DFT results

Calculations on HCdOF in Pmn21 with r2SCAN+rVV10 yield an average volume per atom of 11.3 Å^3/atom.

With PET-MAD-S 1.6 (machine-learned potential), we obtain for the (100) surface of Li2BaSiTe4 in I-42m (7.5 Å film) a surface energy γ of 0.28 J/m².